DFT results

α-cristobalite SiO2(101) with 4.9 single silanols per nm², adsorbed product of the step Ga-O-H* + HfCl4 → Ga-O-HfCl3* + HCl (earlier: GaMe3 binds at O-H and loses Me as CH4, then H2O replaces the grafted group's Me with OH, releasing CH4 (twice)), coverage 0.61 per nm² by r2SCAN on r2SCAN+rVV10 geometries (remark: the product may have lower forms) -> change in vacuum level on adsorption (after minus before) 0.43 eV